DFT results

formula & symmetry & theory & remark & result \\
\hline
Cu$_2$Pt & I4/mmm & GGA-PBE & - & V/N 13.2 Å^3/atom \\
PbGe & F$\bar{4}$3m & GGA-PBEsol & without LO-TO splitting & highest Γ-point phonon frequency 181 cm-1 \\